Computed values

We ran HSE06+BSE on InPbGaF6 (P312) (on the lattice of InCdGaF6) and found that its binding energy of the lowest direct exciton is 1.001 eV, its energy of the lowest bright exciton is 3.126 eV, its onset of strong absorption (10 per μm) is 2.974 eV, its reflectance at 589 nm is 11.88 % and its refractive index at 589 nm is 2.052.